Simulation summary

O6 Sn1 Sr1 Ti2 [No. 225] by DFT (PBEsol) -> cell volume per atom 12 Å³ per atom